Computed values

Q: What does r²SCAN ΔSCF give for a Ga atom (with a share of the trapped electrons; neighbours O at 1.89, 1.94 and 1.99 Å; nearest metal Ga at 2.44 Å; 3.18 Å from the defect) at interstitial H (charge -1; as a hydroxyl; nearest metals Ga at 2.4 Å, Zn at 2.5 Å, Zn at 2.7 Å, Ga at 3.2 Å and Ga at 3.2 Å) in a-GaZnO (Ga:Zn = 2:1) (remark: not checked against measurements; a learned potential made the glass; metals trap two of the electrons; without the cell's charged background, about 0.2 eV higher per unit of positive charge)?
A: The Ga 2p binding energy relative to the average for gallium in the defect-free film is -0.30 eV.

Q: What does HSE06 ΔSCF on r²SCAN geometries give for a Ga atom (with a share of the trapped electrons; neighbours O at 1.87, 1.90 and 1.98 Å; nearest metal In at 2.66 Å; 1.6 Å from the defect) at an O vacancy (charge 0; the missing O was bonded to 1 In and 2 Ga; nearest metals Ga at 1.6 Å, In at 1.9 Å, Ga at 2.4 Å, Zn at 2.8 Å and In at 3.6 Å) in amorphous indium gallium zinc oxide with an atomic ratio of In:Ga:Zn = 1:2:1 (remark: not checked against measurements; a learned potential made the glass)?
A: The Ga 2p binding energy relative to the average for gallium in the defect-free film is -0.45 eV.

Task: estimate the r²SCAN ΔSCF result for a Ga atom (neighbours O at 1.79, 1.90, 1.91 and 1.94 Å; nearest metal Ga at 2.81 Å; 2.4 Å from the defect) at an O vacancy (charge +2; the missing O was bonded to 1 Ga and 2 Zn; nearest metals Zn at 1.8 Å, Ga at 2.4 Å, Zn at 2.5 Å, Zn at 2.7 Å and Ga at 2.8 Å) in amorphous indium gallium zinc oxide with an atomic ratio of In:Ga:Zn = 1:3:6 (remark: not checked against measurements; a learned potential made the glass; includes a lasting rearrangement of the glass; without the cell's charged background, about 0.2 eV higher per unit of positive charge).
Answer: Ga 2p binding energy relative to the average for gallium in the defect-free film 0.68 eV

Task: estimate the r²SCAN ΔSCF result for a Ga atom (neighbours O at 1.87, 1.88, 1.91, 1.92 and 2.03 Å; nearest metal Ga at 2.81 Å) in a-GaZnO (Ga:Zn = 5:1) (sample 4, generated by quenching, no defect introduced) (remark: not checked against measurements; a learned potential made the glass).
Answer: Ga 2p binding energy relative to the average for gallium in the defect-free film -0.28 eV

Task: estimate the LAK ΔSCF on r²SCAN geometries result for a Ga atom (with a share of the trapped electrons; neighbours O at 1.92, 1.92 and 1.93 Å; nearest metal Zn at 2.54 Å; 1.42 Å from the defect) at an O vacancy with one H 2.5 Å away (charge -1; as H on metal; the missing O was bonded to 2 Ga and 1 Zn; the metals nearest to the vacant site are Ga at 1.4 Å, Zn at 1.6 Å, Ga at 2.9 Å, Ga at 3.4 Å and Zn at 3.4 Å) in amorphous indium gallium zinc oxide with an atomic ratio of In:Ga:Zn = 2:3:1 (remark: not checked against measurements; a learned potential made the glass; metals trap two of the electrons, and in HSE06 such forms are almost never as stable as charge +1; without the cell's charged background, about 0.2 eV higher per unit of positive charge).
Answer: Ga 2p binding energy relative to the average for gallium in the defect-free film -0.76 eV